Calculated properties

At the r2SCAN+rVV10 level, a monolayer of In2Se3 based on the α-In2Se3 structure (at -1% biaxial strain, in a form with sixfold metals and the middle anion moved towards a lower metal, on the polar form's lattice) (remark: not checked against measurements) shows an energy relative to the polar form of -13.23 meV per 5-atom cell.